First-principles data

Within r2SCAN, NiSrAs (P63/mmc, no. 194) (remark: metallic, and in good metals electrons carry most of the heat) is found to have a B/G of 1.89, a longitudinal acoustic velocity of 4.73 km/s, a S-wave velocity V_S of 2.64 km/s, an average speed of sound of 2.94 km/s, a Debye temperature T_D of 314 K and a κ_L,min of 0.72 W m-1 K-1. Ga2Cu3NiHf2 (P3m1, no. 156) was studied in r2SCAN (remark: metallic, and in good metals electrons carry most of the heat), where its B/G equals 2.09, its longitudinal acoustic velocity equals 4.89 km/s, its S-wave velocity V_S equals 2.64 km/s, its average speed of sound equals 2.95 km/s, its Debye temperature T_D equals 359 K and its κ_L,min equals 0.94 W m-1 K-1. Within r2SCAN, RhNiLaP2 (P4/nmm, no. 129) (remark: metallic, and in good metals electrons carry most of the heat) is found to have a B/G of 2.18, a longitudinal acoustic velocity of 5.66 km/s, a S-wave velocity V_S of 3.02 km/s, an average speed of sound of 3.37 km/s, a Debye temperature T_D of 395 K and a κ_L,min of 1.0 W m-1 K-1. Within r2SCAN, SrHf(PO4)2 (C2/m) is found to have a B/G of 1.55, a longitudinal acoustic velocity of 5.27 km/s, a S-wave velocity V_S of 3.10 km/s, an average speed of sound of 3.44 km/s, a Debye temperature T_D of 426 K and a κ_L,min of 1.1 W m-1 K-1. Sn2Au2PdSb2 (C2/m, no. 12) was studied in r2SCAN (remark: metallic, and in good metals electrons carry most of the heat), where its B/G equals 3.13, its longitudinal acoustic velocity equals 3.49 km/s, its S-wave velocity V_S equals 1.65 km/s, its average speed of sound equals 1.86 km/s, its Debye temperature T_D equals 194 K and its κ_L,min equals 0.46 W m-1 K-1. Within r2SCAN, RuCo5Mn6 (Immm, no. 71) (remark: metallic, and in good metals electrons carry most of the heat) is found to have a B/G of 1.93, a longitudinal acoustic velocity of 6.33 km/s, a S-wave velocity V_S of 3.50 km/s, an average speed of sound of 3.90 km/s, a Debye temperature T_D of 509 K and a κ_L,min of 1.4 W m-1 K-1. RhMn2Se4 (Cm, no. 8) was studied in r2SCAN (remark: metallic, and in good metals electrons carry most of the heat), where its B/G equals 2.17, its longitudinal acoustic velocity equals 3.92 km/s, its S-wave velocity V_S equals 2.09 km/s, its average speed of sound equals 2.34 km/s, its Debye temperature T_D equals 256 K and its κ_L,min equals 0.61 W m-1 K-1. Au2CoSc3 (P4/mmm, no. 123) was studied in r2SCAN (remark: metallic, and in good metals electrons carry most of the heat), where its B/G equals 2.42, its longitudinal acoustic velocity equals 4.37 km/s, its S-wave velocity V_S equals 2.26 km/s, its average speed of sound equals 2.53 km/s, its Debye temperature T_D equals 286 K and its κ_L,min equals 0.72 W m-1 K-1. Within r2SCAN+rVV10, AlGaMgTe3Se (P1, no. 1) is found to have a B/G of 1.86, a longitudinal acoustic velocity of 3.56 km/s, a S-wave velocity V_S of 1.99 km/s, an average speed of sound of 2.22 km/s, a Debye temperature T_D of 212 K and a κ_L,min of 0.43 W m-1 K-1. NiCu8Zn3 (Pm) was studied in r2SCAN (remark: metallic, and in good metals electrons carry most of the heat), where its B/G equals 2.86, its longitudinal acoustic velocity equals 4.99 km/s, its S-wave velocity V_S equals 2.43 km/s, its average speed of sound equals 2.73 km/s, its Debye temperature T_D equals 357 K and its κ_L,min equals 1.1 W m-1 K-1. Within r2SCAN, PdCa (Pnma, no. 62) (remark: metallic, and in good metals electrons carry most of the heat) is found to have a B/G of 2.44, a longitudinal acoustic velocity of 3.96 km/s, a S-wave velocity V_S of 2.04 km/s, an average speed of sound of 2.28 km/s, a Debye temperature T_D of 238 K and a κ_L,min of 0.55 W m-1 K-1. Within r2SCAN, Al2NiSc6 (P-62m, no. 189) (remark: metallic, and in good metals electrons carry most of the heat) is found to have a B/G of 1.81, a longitudinal acoustic velocity of 6.21 km/s, a S-wave velocity V_S of 3.50 km/s, an average speed of sound of 3.90 km/s, a Debye temperature T_D of 421 K and a κ_L,min of 0.97 W m-1 K-1.